DFT results

Ag5Au4Zn2 [P2/m], (101) slab
functional: r²SCAN
vacuum work function: 4.6 eV

beta-germanium nitride [P63/m], temperature: 300, mass of: Ge, mass: 28.1
functional: Boltzmann equation in r2SCAN, with Ge's mass set to 28.1
Tr(κph)/3 at T = 300 K from the phonon Boltzmann equation at the r2SCAN level, with one atomic species assigned a different mass: 79.10 W/m·K
largest principal value of the r2SCAN BTE lattice thermal conductivity tensor at 300 K with the mass of one element artificially altered: 135.78 W/m·K
lattice thermal conductivity along the least conductive direction at 300 K (BTE, r2SCAN, one element's atomic mass modified): 50.76 W/m·K
ratio of maximum to minimum directional lattice thermal conductivity at 300 K from the Boltzmann transport equation with r2SCAN and an altered atomic mass for one element: 2.68
r2SCAN BTE isotope-pure κph at T = 300 K, averaged over directions, with one element assigned a different mass: 84.19 W/m·K
average frequency-normalised phonon broadening at 300 K from Boltzmann transport in r2SCAN with a modified mass for one element: 0.37 %

ScV2O4 [I41/amd]
functional: r2SCAN+U
B0: 185 GPa

ScMg2Sn [P4/mmm]
functional: r2SCAN+rVV10
density ρ: 4.10 g cm⁻³
formation energy with respect to competing phases: -8 meV per atom
E_coh: 3.25 eV/atom
density of states at the Fermi energy: 0.35 per eV per atom

GdAu [Pm-3m]
functional: r²SCAN
B0: 89 GPa

Nb2N3 [Pnma]
functional: r²SCAN
magnetization M: 0.0 μB per atom

Ba3Zn4 [Immm], spin-orbit: if heavy
functional: r²SCAN
e-ph-limited resistivity at 300 K, minimised over current direction: 58.69 uOhm cm
resistivity anisotropy ρ_max/ρ_min: 2.13
phonon-limited resistivity at 77 K from the Ziman formula (r2SCAN, including any spin-orbit correction): 17.88 uOhm cm
r2SCAN phonon-limited temperature coefficient of resistivity α at 300 K with any correction for spin-orbit coupling: 0.339 % per K
τ_Drude (300 K, r2SCAN, SOC-corrected where applicable): 6.5 fs
r2SCAN plasma energy including any spin-orbit correction: 3.09 eV

Ba8In8O19 [Cm], temperature: 300, mass of: Ba, mass: 226.0
functional: Boltzmann equation in r2SCAN, with Ba's mass set to 226
coherence fraction κC/(κP + κC) at 300 K from r2SCAN BTE calculations with one element's mass modified: 24.12 %
four-phonon contribution to the total scattering rate of heat-carrying phonons at 300 K with one element's mass modified (BTE, r2SCAN): 9.1 %
mean free path above which phonons carry half of the heat at 300 K (Boltzmann transport equation, r²SCAN, altered mass for one element): 41.1 nm
a-axis lattice thermal conductivity κ_lat at 300 K with mass substitution on one element (r2SCAN, phonon BTE): 1.83 W/m·K
b-direction κph at 300 K from the Peierls–Boltzmann equation at the r²SCAN level, with one element assigned a different atomic mass: 1.58 W/m·K
κL along c at 300 K (r2SCAN BTE, mass of one atomic species changed): 1.94 W/m·K

GaVF6 [R-3]
functional: Boltzmann equation in the hybrid HSE06
remark: without scattering by spins
ratio of κL along the most conductive direction to that along the least conductive at 300 K (Boltzmann transport, HSE06): 1.35
lattice thermal conductivity along the least conductive direction at 300 K (BTE, HSE06): 6.76 W/m·K
κl,avg (HSE06, T = 300 K): 7.54 W/m·K

Nb2Pd [I4/mmm], (116) surface
functional: r²SCAN
surface formation energy: 2.0 J/m2

AgCuInGaTe4 [I-4]
functional: HSE06+D3
theoretical lowest direct bandgap: 1.27 eV
density ρ: 6.18 g cm⁻³
formation energy with respect to competing phases: 4 meV per atom

TaNbS4 [Pm]
functional: r2SCAN+rVV10
E_form: -1.2 eV/atom

ScIn3S6 [R3]
functional: r²SCAN
high-frequency dielectric constant ε∞ (r2SCAN): 7.75

LiCaP [Pnma], (210) slab
functional: r²SCAN
ionization potential (IP): 4.2 eV

EuAl2S4 [Fddd]
functional: r²SCAN
B0: 45 GPa

Sc8C3OS4 [R-3m]
functional: r²SCAN
lowest principal plasma energy: 3.47 eV
Ep,mid/Ep,max of the three principal plasma energies: 1
fraction of incident solar radiation absorbed by a flat surface: 63 %
luminous transmittance in daylight (10 nm film): 48 %
localised surface plasmon Q factor (−ε1/ε2) for 633 nm light: 0.00
reflectance R at λ = 633 nm: 28 %

MgCdSn2P4 [I-4]
functional: Boltzmann equation in r2SCAN+rVV10
fraction of the phonon thermal conductivity carried by interband tunneling at 300 K (r2SCAN BTE): 0.34 %
lattice thermal conductivity anisotropy κ_max/κ_min at 300 K (dispersion-corrected r2SCAN): 1
lattice thermal conductivity along the least conductive direction at 300 K (dispersion-corrected r2SCAN): 14.45 W/m·K
r2SCAN+vdW average phonon linewidth-to-frequency ratio at 300 K: 0.6 %
direction-averaged lattice contribution to the thermal conductivity at 300 K from Boltzmann transport theory at the r2SCAN level: 14.48 W/m·K

Tb2RhAl3 [R-3m], (20-25) surface
functional: r²SCAN
surface formation energy: 1.5 J/m2

Hf3SnO8 [P-1]
functional: r²SCAN
density ρ: 9.31 g cm⁻³
formation energy with respect to competing phases: 41 meV per atom
E_coh: 7.03 eV/atom

Ca3ZnSi2 [Pnma]
functional: r²SCAN
volume: 25 Å3/atom

Sc3Ni4As4 [Immm]
functional: r²SCAN
volume: 15 Å3/atom

HfN (hafnium nitride) [P63/mmc]
functional: r²SCAN
width of the transparency window above the lowest plasmon: 0.00 eV
width of the energy window where the principal components of Re ε differ in sign: 0.00 eV
chroma C*: 9
CIELAB lightness: 85
red–green coordinate a*: 0.00
b* (yellowness/blueness): 8

SrCaMgP2 [Cmc21], (130) slab
functional: r2SCAN+rVV10
surface formation energy: 0.9 J/m2

CrB-type scandium monosilicide, (111) slab
functional: r²SCAN
vacuum work function: 4.1 eV

Al2Si2O7 [C2/c]
functional: Boltzmann equation in r2SCAN
fraction of the phonon thermal conductivity carried by interband tunneling at 300 K (r2SCAN BTE): 2.00 %
lattice thermal conductivity anisotropy ratio κ_max/κ_min at 300 K (BTE, r2SCAN): 1.20
κ_lat along the lowest-conductivity axis (T = 300 K, BTE, r²SCAN): 20.09 W/m·K
mean relative phonon linewidth at 300 K (r2SCAN): 0.7 %
direction-averaged lattice contribution to the thermal conductivity at 300 K from Boltzmann transport theory at the r2SCAN level: 21.81 W/m·K

Bi2NiO6 [P42/mnm]
functional: r²SCAN
rigidity modulus: 67 GPa
elastic modulus (E): 176 GPa

Bi2MgTiO6 (bismuth magnesium titanate) [P21/c]
functional: r²SCAN
high-frequency dielectric constant ε∞ (r2SCAN): 6.52

Nb5CuSn3 [P63/mcm]
functional: r²SCAN
magnetization M: 0.0 μB per atom

MgV2O6 [P-1]
functional: r2SCAN+U with the gap of HSE06, with independent particles
optical constant k of the film at 248 nm: 0.81
film refractive index at 248 nm: 2.99

Mg3Bi2Te [C2/m], gap: HSE06, wavelength: 193, period: 100, width: 30, height: 150
functional: an index that was given by hand
remark: with an index that was given by hand
WGP extinction ratio at 193 nm: 14.6 dB
wire-grid polarizer transmittance at 193 nm: 26 %
film refractive index at 193 nm: 1.31
optical constant k of the film at 193 nm: 1.70

Hf3C2S [P63/mmc]
functional: r²SCAN
density ρ: 11.61 g cm⁻³
formation energy with respect to competing phases: -7 meV per atom
E_coh: 7.57 eV/atom
density of states at the Fermi energy: 0.15 per eV per atom

CaScO(BO3) [Pnma]
functional: r²SCAN
theoretical band-gap energy: 4.8 eV